First-principles data

hexagonal YNbN₂ (P6₃/mmc), temperature: 300, mass of: N, mass: 28.0 by Boltzmann equation in r2SCAN, with N's mass set to 28 -> average frequency-normalised phonon broadening at 300 K from Boltzmann transport in r2SCAN with a modified mass for one element 0.34 %, off-diagonal share of the phonon thermal conductivity at 300 K from r2SCAN Boltzmann transport with one atomic species assigned a different mass 0.30 %, relative weight of four-phonon processes in the scattering of heat-conducting phonons at 300 K after changing the mass of one atomic species (r2SCAN Boltzmann transport) 2.3 %, κ-weighted median phonon MFP at 300 K with mass substitution on one element (Boltzmann transport, r2SCAN meta-GGA) 56.9 nm
calcite-type gallium orthoborate by a fit to the RPA's screening (on r2SCAN's bands) -> inverse screening length 1.54 Å⁻¹
(101̄) monoclinic HfNb₂O₇ surface (C2/c) by r2SCAN -> ionisation energy 7.9 eV
monoclinic calcium bichromate (P2₁) by r2SCAN -> bulk modulus 13 GPa
Ag8TlSe (Cmcm) by r2SCAN+rVV10 -> V/N 19 Å3/atom
epsilon-titanium(II) oxide by r2SCAN -> heat of formation -2.8 eV/atom [measured: TiO (α): formation enthalpy = -519 kJ/mol (298 K)]
IrGe (Pnma) by r2SCAN -> blueshift of the highest-frequency Raman-active mode under 1% linear compression 9.60 cm⁻¹
rhombohedral YGe₂Si₆O (R3̄m) by r2SCAN -> Λ at κ_cum/κ_L = 0.5 (r2SCAN phonon BTE, 300 K) 60.1 nm, isotopically pure average lattice thermal conductivity at 300 K (r2SCAN, BTE) 25.33 W/(m K), r2SCAN BTE 4ph share of heat-carrying phonon scattering at T = 300 K 6.2 %